Relaxed structures from a DFT study of interstitial H near the interface of Al2O3 on cation-terminated In0.5Ga0.5As(001)

They can include metastable forms and reference structures, such as a clean host or a free molecule. Learned potentials proposed many of the starting structures, and made any amorphous part.

A periodic cell (Al116As96Ga56H5In56O196, net moment 1 μB), relaxed in HSE06:
525
Lattice="11.849 11.7451 0 -11.849 11.7451 0 0.4268 0.5867 31.418" pbc="T T T"
In -5.335 5.629 0.032
In -5.34 17.387 0.018
Ga -2.759 3.135 0.095
O -3.988 10.579 0.128
O 7.862 10.574 0.131
In 0.503 11.838 0.08
In -11.357 11.855 0.07
Ga -2.77 14.871 0.072
Ga 2.67 3.316 0.24
Ga 2.673 15.046 0.235
In -0.419 6.6 0.275
In -0.433 18.354 0.272
In -5.711 11.794 0.463
In 6.141 11.794 0.464
Ga -8.932 9.165 0.843
Ga 2.93 9.156 0.842
Ga -2.886 9.261 0.834
Ga 8.967 9.264 0.842
As 4.401 4.742 1.522
As 4.399 16.477 1.521
As -1.588 16.447 1.647
As -1.582 4.709 1.663
As -4.195 13.542 1.656
As 7.656 13.54 1.662
As -4.309 7.448 1.756
As 1.559 7.46 1.824
As -10.151 13.408 1.826
As 1.703 13.401 1.828
As -4.309 19.193 1.754
As 1.552 19.207 1.819
As -1.297 10.761 1.871
As 10.555 10.765 1.873
As -7.415 10.618 2.012
As 4.438 10.616 2.012
In 0.059 3.209 3.115
In -5.908 15.005 3.072
In 0.057 14.954 3.101
In 5.94 15.002 3.076
Ga 3.117 6.078 3.197
Ga -2.815 12.098 3.222
Ga 9.034 12.096 3.228
Ga -2.946 17.805 3.248
Ga 3.114 17.82 3.189
Ga -2.946 6.066 3.257
In -5.838 8.952 3.28
In 6.014 8.951 3.28
In 0.093 9.107 3.303
In 0.091 20.852 3.304
Ga -8.83 12.085 3.402
Ga 3.022 12.08 3.404
As 1.701 4.619 4.631
As -4.2 10.522 4.621
As 7.648 10.521 4.626
As 1.7 16.359 4.621
As -1.521 1.83 4.712
As -4.313 4.611 4.694
As -7.496 7.582 4.729
As -1.529 7.57 4.678
As 4.356 7.587 4.734
As -7.369 13.541 4.715
As 4.481 13.537 4.717
As -1.518 13.576 4.703
As -4.311 16.357 4.692
As -1.533 19.313 4.672
As -10.154 10.528 4.791
As 1.696 10.528 4.79
In 0.114 6.114 6.11
Ga -2.874 9.065 6.14
Ga 8.974 9.061 6.141
In -5.796 11.98 6.118
In 0.057 12.046 6.15
In 6.051 11.978 6.124
In 0.113 17.854 6.097
In 0.054 0.297 6.155
Ga -2.91 3.212 6.194
Ga 3.054 3.209 6.165
In -5.857 6.121 6.163
In 5.997 6.124 6.162
Ga -8.807 9.062 6.232
Ga 3.044 9.069 6.236
Ga -2.904 14.958 6.186
Ga 3.052 14.951 6.161
As 1.683 1.734 7.624
As -1.503 4.68 7.614
As 4.408 4.668 7.641
As -4.254 7.609 7.612
As 1.665 7.58 7.643
As 7.598 7.608 7.617
As -7.404 10.546 7.626
As -1.519 10.543 7.608
As 10.325 10.538 7.614
As 4.443 10.55 7.636
As 7.602 13.449 7.644
As -4.24 13.451 7.634
As 1.683 13.481 7.625
As -1.498 16.425 7.609
As 4.404 16.407 7.641
As 1.664 19.31 7.637
In 0.076 3.194 9.091
Ga -2.869 6.147 9.075
Ga 3.046 6.126 9.102
In -5.842 9.064 9.104
In 0.061 9.068 9.082
In 6.009 9.065 9.109
Ga -8.793 12.005 9.081
Ga -2.869 11.993 9.102
Ga 3.051 12.009 9.091
Ga 8.971 11.988 9.11
In -5.832 14.938 9.086
In 0.08 14.945 9.092
In 6.003 14.932 9.098
Ga -2.861 17.889 9.073
Ga 3.039 17.856 9.105
In 0.057 20.795 9.072
As -4.235 4.677 10.54
As -10.185 10.519 10.515
As 1.659 10.539 10.54
As -7.426 13.473 10.549
As -4.223 16.422 10.54
As 1.659 4.682 10.556
As -1.508 7.589 10.568
As 4.425 7.57 10.571
As -4.24 10.526 10.565
As 7.609 10.516 10.583
As -1.497 13.464 10.568
As 4.41 13.473 10.573
As 10.344 13.46 10.57
As 1.666 16.41 10.578
As -1.502 19.322 10.576
As 4.418 19.31 10.559
Ga -2.863 3.225 12.012
Ga 3.043 3.211 11.975
Ga -2.891 9.039 12.024
Ga 3.005 9.033 11.973
Ga 8.962 9.021 12.037
In -5.796 12.041 12.021
In 6.039 12.029 12.033
In 11.934 11.961 12.024
Ga 3.03 14.936 12.031
Ga -2.855 14.964 12.012
In 6.032 17.869 12.05
Ga 3.006 20.773 11.964
In 0.085 6.133 12.067
In 6.057 6.13 12.054
In 0.094 12 12.057
In 0.095 17.872 12.08
As -7.452 10.501 13.346
As 1.671 1.757 13.42
As 4.392 10.491 13.375
As -1.494 4.646 13.538
As 4.427 4.64 13.461
As -4.223 7.58 13.543
As 1.656 7.633 13.537
As -1.542 10.508 13.476
As 10.325 10.478 13.486
As -4.22 13.547 13.491
As 1.664 13.505 13.526
As 7.625 13.541 13.485
As -1.471 16.364 13.546
As 4.425 16.384 13.492
As 1.674 19.369 13.545
As -4.192 19.303 13.577
Ga 3.069 11.95 14.834
Ga -8.769 12.003 14.755
Ga 3.068 6.112 14.903
In -5.871 9.13 14.873
In 5.991 9.115 14.886
Ga -2.856 12.038 14.908
Ga 8.99 12.02 14.884
Ga 3.058 17.844 14.943
In 0.119 3.167 14.999
Ga -2.848 6.1 15.039
In -0.049 9.014 15.017
In -5.872 14.943 14.999
In 5.972 14.917 15.011
In -0.025 20.735 15.04
In 0.087 14.93 15.11
Ga -2.809 17.789 15.064
As -10.254 10.706 16.216
As 1.598 10.6 16.304
As 7.459 10.748 16.297
As -4.445 10.79 16.293
As -7.332 13.217 16.33
As 1.793 4.632 16.411
As 4.502 7.533 16.364
As 4.538 13.185 16.362
As 4.501 19.307 16.373
As -1.45 13.297 16.524
As 10.388 13.345 16.457
As -4.193 16.277 16.526
As 7.648 16.294 16.516
As 1.776 16.415 16.495
As -1.523 7.525 16.624
As -1.426 19.169 16.657
Ga 2.905 20.806 17.405
Ga 2.992 9.042 17.528
Ga -3.158 9.144 17.486
Ga 8.802 9.106 17.459
Ga -8.775 14.64 17.624
Ga 3.09 14.617 17.651
In -5.44 6.44 17.795
In -5.395 18.213 17.778
In 0.42 0.519 18.006
In -0.262 5.338 17.995
Ga -2.965 14.554 18.001
Ga 8.873 14.561 17.977
In 0.452 12.17 18.073
O 1.554 19.744 18.166
O 1.695 7.666 18.264
In 6.146 12.118 18.314
In -5.765 12.151 18.282
In 0.531 17.926 18.297
O -4.505 8.167 18.401
O 7.437 8.169 18.391
O 1.613 2.151 18.601
H 2.335 6.952 18.557
O 1.638 13.829 18.609
H -2.14 3.737 18.95
O -4.004 13.241 18.927
O 7.888 13.253 18.943
O -7.53 15.116 18.944
O 3.273 9.935 19.027
O 4.345 15.087 18.959
H -2.207 15.447 19.026
O -9.01 10.031 19.086
O -3.152 10.17 19.136
O 8.868 10.157 19.068
O 3.415 6.107 19.514
O 3.381 17.773 19.531
O -7.5 12.478 19.6
O 4.431 12.468 19.632
Al 1.405 20.73 19.598
Al 0.923 8.284 19.737
O -6.129 10.279 19.676
O 0.759 4.64 19.81
Al 4.598 4.873 19.777
O -0.54 9.21 19.788
Al -4.66 9.303 19.762
Al 7.368 9.308 19.766
O 5.969 10.375 19.757
O 0.746 16.356 19.762
Al 4.588 16.59 19.802
O -5.756 17.596 19.77
O 6.076 17.586 19.793
O 11.689 11.791 19.935
O -0.274 21.102 19.869
O -0.186 11.664 19.978
Al 1.189 2.962 20.109
Al -1.706 10.637 20.121
Al 10.257 10.643 20.123
Al -7.802 10.82 20.145
Al 1.191 14.693 20.08
Al 4.216 10.79 20.167
O -0.013 18.706 20.464
Al -7.441 14.023 20.577
Al 4.43 14.007 20.59
O 0.01 7.054 20.678
Al -3.811 13.23 20.745
O -0.354 2.515 20.84
Al 8.062 13.244 20.765
O -0.342 14.212 20.814
O 2.269 8.334 20.893
O -5.546 13.981 20.895
O 6.331 13.987 20.917
Al 3.181 6.871 21.035
Al 3.12 18.56 21.016
O 2.316 20.08 20.963
O 2.64 2.944 21.109
O 9.619 12.237 21.118
O -2.253 12.252 21.099
O 2.635 14.681 21.101
O -4.67 8.231 21.213
O 7.278 8.197 21.182
Al 0.494 17.254 21.238
Al 0.529 5.529 21.284
Al 6.268 6.72 21.339
Al -0.787 20.087 21.337
Al -5.64 6.713 21.362
O -7.07 15.809 21.364
O 4.785 15.784 21.388
O -2.222 21.27 21.379
Al -0.944 8.413 21.462
O -2.313 9.631 21.489
O -3.241 14.847 21.492
O 8.623 14.869 21.505
Al -0.388 12.554 21.612
Al 11.459 12.594 21.62
O 3.285 10.631 21.8
O -8.639 10.651 21.799
O -4.48 11.945 21.917
Al -1.508 15.012 21.932
Al -5.078 15.443 21.904
Al 6.76 15.455 21.924
Al -1.508 3.31 21.963
O 2.204 5.686 21.988
O 4.635 6.967 21.986
O 7.406 11.98 21.959
O 2.147 17.406 22.001
O 4.574 18.674 22.001
O -0.864 4.952 22.232
O -7.506 12.964 22.172
O 4.359 12.976 22.193
O -0.854 16.644 22.216
O -4.86 17.19 22.342
Al 3.123 4.102 22.439
Al 2.178 9.297 22.399
O -10.571 12.7 22.388
O 1.285 12.653 22.384
Al 3.104 15.829 22.445
O 6.964 17.207 22.368
O -2.014 7.428 22.509
Al -3.424 8.596 22.542
O 0.344 9.126 22.495
O -1.895 19.138 22.473
Al -3.295 20.297 22.491
O 0.379 20.797 22.535
Al 2.194 21.012 22.477
Al -5.83 12.852 22.613
Al 6.036 12.87 22.628
Al -2.84 11.483 22.792
Al 9.027 11.517 22.816
Al -8.946 12.142 22.814
Al 2.927 12.117 22.806
O 10.913 11.449 23.015
O -0.963 11.46 23.03
O -0.801 2.361 23.279
O -0.797 14.084 23.261
O -5.283 14.453 23.35
O 6.584 14.467 23.375
Al -1.562 6.056 23.501
Al -1.518 17.765 23.477
O 1.634 3.782 23.595
O 2.892 8.106 23.565
O 1.646 15.486 23.616
O 2.916 19.855 23.638
O 4.2 4.777 23.698
O -3.32 9.991 23.71
O 8.607 9.968 23.652
O 4.188 16.508 23.705
Al 1.066 2.091 23.791
Al 3.838 6.58 23.802
Al 0.006 10.272 23.827
Al 1.069 13.8 23.78
Al 3.831 18.311 23.815
O -4.201 19.442 23.827
Al -0.006 21.975 23.815
O -4.265 7.712 23.878
O -2.968 12.911 23.938
O 1.831 10.34 24.04
O 8.898 12.92 23.975
Al -4.511 17.739 24.029
Al -4.565 6.004 24.065
O 1.824 22.085 24.07
O -2.85 16.928 24.24
O -2.882 5.201 24.256
O -0.077 6.39 24.427
O -5.643 12.223 24.38
O 6.22 12.231 24.393
O 2.831 13.026 24.357
O -9.021 13.061 24.355
O -0.06 18.096 24.442
Al -4.467 13.526 24.584
Al 7.389 13.534 24.609
Al 1.208 5.138 24.719
O 5.304 6.832 24.735
Al 1.219 16.846 24.732
O 5.294 18.561 24.758
Al -1.508 13.434 24.901
Al 10.35 13.459 24.93
Al 2.432 8.972 25.042
Al -3.666 8.959 25.132
Al 8.218 8.955 25.087
Al 2.426 20.731 25.097
O 0.279 1.484 25.244
O 2.654 5.974 25.232
O -0.798 9.581 25.23
O 0.271 13.192 25.228
Al -6.769 16.434 25.24
O -5.011 16.555 25.237
O -0.789 21.313 25.238
Al 5.057 16.414 25.255
O 6.818 16.544 25.264
O 2.659 17.685 25.258
O -5.482 9.568 25.432
O 6.397 9.568 25.39
O -2.351 7.588 25.559
O -2.341 19.326 25.553
Al -3.29 4.163 25.73
Al -0.424 7.798 25.703
Al -3.278 15.897 25.717
Al -0.418 19.517 25.7
O -1.581 3.391 25.802
O -1.58 15.111 25.798
Al -6.433 8.171 25.914
Al 5.432 8.183 25.883
Al 6.122 11.247 25.866
Al -5.742 11.256 25.867
Al -8.127 13.243 25.882
Al 3.724 13.218 25.882
O -3.982 14.276 26.041
O -7.199 14.809 25.965
O 4.642 14.789 25.974
O 7.875 14.281 26.07
O 1.277 8.333 26.179
O 3.754 8.773 26.167
O 1.271 20.06 26.21
O 3.748 20.518 26.219
O 1.063 4.338 26.3
O -2.078 12.261 26.286
O 9.792 12.269 26.302
O 1.063 16.054 26.318
O 4.618 11.828 26.548
O -7.24 11.851 26.547
O -3.227 9.716 26.711
O 8.631 9.721 26.68
Al -1.538 10.525 26.697
Al 10.325 10.522 26.695
Al 0.772 1.069 26.846
Al 0.77 12.805 26.834
O 4.55 5.39 26.893
O 4.55 17.114 26.919
Al 2.646 5.134 27.005
O -0.682 6.593 27.05
Al 2.642 16.858 27.027
Al -0.39 3.687 27.096
Al -2.446 6.673 27.062
O -5.25 7.481 27.092
O 6.6 7.498 27.076
O 0.268 11.191 27.06
O 2.423 13.238 27.121
O -9.425 13.261 27.123
Al -0.4 15.416 27.1
O -0.685 18.319 27.052
Al -2.448 18.413 27.052
O 0.285 22.939 27.061
O -4.873 12.074 27.223
O 6.986 12.072 27.22
O -3.11 5.071 27.267
O -3.115 16.813 27.252
Al 8.494 13.049 27.387
Al -3.364 13.059 27.379
Al 2.634 8.123 27.558
Al 2.625 19.85 27.595
Al -6.981 15.444 27.729
Al 4.872 15.421 27.741
O -0.263 2.092 27.878
O -0.268 13.816 27.876
O 1.951 6.485 27.961
Al -4.187 8.85 28.049
Al 7.663 8.862 28.018
O 1.944 18.208 27.986
Al 5.617 6.364 28.114
Al 5.622 18.086 28.132
O 3.12 3.843 28.199
O -0.992 9.457 28.201
O 3.122 15.562 28.214
O -0.995 21.221 28.211
Al 0.297 6.23 28.44
O 4.197 7.6 28.371
O 6.093 9.73 28.435
Al 5.443 12.13 28.357
Al -6.408 12.162 28.359
Al 0.284 17.958 28.447
O 4.193 19.319 28.399
O -2.958 7.479 28.478
O -5.747 9.704 28.47
O -6.92 13.881 28.477
O 4.933 13.854 28.478
O -3.115 14.446 28.522
O 8.802 14.441 28.538
O -5.584 16.4 28.469
O 6.281 16.371 28.479
O -2.961 19.231 28.458
Al 0.403 10.411 28.601
Al 0.398 22.176 28.613
O -0.061 4.519 28.684
O 1.999 9.542 28.66
Al -3.849 15.999 28.716
Al 8.022 15.986 28.729
O -0.075 16.247 28.691
O 1.993 21.29 28.678
O -2.584 12.094 28.846
Al -8.747 13.731 28.757
Al 3.103 13.707 28.757
O 9.259 12.089 28.853
O -8.107 11.929 29.142
O 3.74 11.912 29.142
Al -1.203 13.11 29.245
Al 10.609 13.159 29.237
Al -6.633 8.565 29.432
Al 5.221 8.585 29.41
Al -1.833 20.236 29.449
Al -1.824 8.489 29.457
O -3.361 9.532 29.51
O 8.469 9.528 29.497
O 6.185 7.126 29.746
O -0.368 7.205 29.678
Al -8.79 10.494 29.749
Al 3.054 10.482 29.749
O -0.045 11.748 29.726
O -0.385 18.944 29.676
O -0.058 23.529 29.719
O -5.661 7.107 29.762
Al -3.763 11.181 29.779
Al 8.086 11.176 29.785
O 6.532 12.045 29.841
O -5.316 12.054 29.837
O 1.74 2.15 29.916
O 1.734 13.87 29.915
Al 0.655 3.55 30.022
Al 0.653 15.275 30.021
O -3.54 16.51 30.44
O -3.532 4.757 30.451
O -0.946 2.695 30.563
O -7.654 9.388 30.576
O 4.202 9.385 30.569
O -0.951 14.416 30.553
H -7.707 15.007 30.684
H 4.145 14.985 30.686
O 1.5 4.655 31.078
O 1.501 16.378 31.075
O -1.393 8.787 31.187
O -9.685 10.789 31.232
O 2.164 10.768 31.235
O -1.4 20.541 31.179
